compound & symmetry & case & method & result \\
\hline
carbon dioxide (CO$_{2}$) & P4$_{2}$/mnm & - & rVV10 & calculated minimum direct energy gap 6.696 eV \\
ZrGeSb & P4/nmm & - & hybrid DFT (HSE06) & calculated bandgap 0.0 eV \\
AgGaSrZn$_{2}$ & Imm2 & lattice parameters set to SrMgZn$_{2}$Ga values & DFT (r2SCAN) & D(E) averaged from about 0.2 eV below to about 0.2 eV above E$_{F}$ 0.523 states/eV per atom; unscreened plasma energy averaged over polarisation directions 5.816 eV; bulk resistivity × MFP, directional mean 11.55 10⁻¹⁶ Ω m² \\
ScCu2Sn3 & P6/mmm & - & hybrid DFT (HSE06) & calculated bandgap 0.0 eV \\